Simulation summary

According to rev-vdW-DF2//r2SCAN+rVV10, bis(ethylcyclopentadienyl)ruthenium adsorbed on a full inhibitor layer of N,N-dimethylaniline (bound by PhNMe2 → C8H10N* + ½ H2; 1.9 per nm²), less one molecule per cell, on bare Ru(0001) (1.57 nm² cell) (remark: not checked against measurements) has a molecular adsorption energy (negative if bound) of -0.88 eV.
At the rev-vdW-DF2//r2SCAN+rVV10 level, the reaction HfCp(NMe2)3 → C11H22HfN3* + H* (by C-H scission; HfCp(NMe2)3 = (cyclopentadienyl)tris(dimethylamido)hafnium) on bare tungsten(110) (simulation cell cross-section 1.13 nm²) (remark: r2SCAN+rVV10 missed its lab check on barriers; crowded by its periodic images; the adsorbed molecule has a nearly broken bond) shows an activation barrier (from the adsorbed state) of 0.82 eV.